Calculated properties

Formula, System, Functional, Remark, Result
gaseous tetraethoxohafnium (Hf(OEt)4), "C atom (bonded to 2 H, O and C; one of 4 alike), molecule in vacuo", r2SCAN on r2SCAN+rVV10 geometries, -, Bader charge on C in the ground state 0.59 e; Bader charge of C with the core hole (hole charge included) -0.54 e; max–min spread in initial-state C 1s chemical shifts among like atoms 0.12 eV
substitutional I impurity at a lattice site 3.7 Å beneath the (110) surface of Cu, -, rev-vdW-DF2, this method missed its lab check on pure metals, ΔE for host + HI(g) → host with I replacing one Cu + ½ H2(g) + Cu(s) 2.34 eV
gaseous PMe2(SMe), name: (methanethiolato)dimethylphosphine, PBE0-D3(BJ)//ωB97X-D3(BJ), not checked against measurements; the ion is at best metastable, electron affinity (adiabatic) -0.47 eV; vertical photodetachment energy of the anion 1.07 eV
"C2H4 on Si(100)-(2×1) where every dimer carries one NH2 on one atom and one H on the other, the NH2 always on the same side of the row", "undissociated, 0.85 molecules/nm²", r2SCAN+rVV10, "not checked against measurements; at best metastable, as a reacted form is lower in r2SCAN+rVV10", binding energy to the surface (negative if bound) -0.21 eV